First-principles data

MgZn4O5 in I-4 by MACE-MPA-0 (machine-learned potential) => shear modulus (Hill average) 42.35 GPa, Young's modulus (Hill average) 114.3 GPa, elastic constant C11 171.3 GPa, elastic constant C12 96.07 GPa, elastic constant C13 112.1 GPa, elastic constant C33 155.6 GPa